Computed values

formula  space group  case  theory  lattice parameter a [Å]  lattice constant c [Å]  average of the 4 shortest interatomic distances from the doping site [Å]  atomic volume change ΔΩ/Ω<sub>0</sub> [%]
BiNaTe<sub>2</sub>  R3m, #160  Mg incorporated on the Na sublattice (Mg<sub>Na</sub>), 25% Mg doping  PBEsol  5.115  19.53  2.794  -7.485